DFT results

compound & symmetry & functional & result \\
\hline
CuIr$_4$La$_2$Ge$_3$ & #115 & r2SCAN meta-GGA & Im ε$_{inter}$ at ħω = 3 eV 12; Im ε$_{inter}$ at ħω = 5 eV 8.2 \\
CaYPd4 & F-43m & r2SCAN meta-GGA & Im ε$_{inter}$ at ħω = 0.5 eV 56; Im ε$_{inter}$ at ħω = 0.75 eV 52; Im ε$_{inter}$ at ħω = 1 eV 39; Im ε$_{inter}$ at ħω = 1.25 eV 26; Im ε$_{inter}$ at ħω = 1.5 eV 29; Im ε$_{inter}$ at ħω = 2 eV 17 \\
Bi$_{12}$Ir$_4$Ba & #204 & r²SCAN+rVV10 & Im ε$_{inter}$ at ħω = 3 eV 17; Im ε$_{inter}$ at ħω = 5 eV 7.5 \\
MgIrGa5 & P4/mmm & r2SCAN meta-GGA & Im ε$_{inter}$ at ħω = 3 eV 17; Im ε$_{inter}$ at ħω = 5 eV 9.4 \\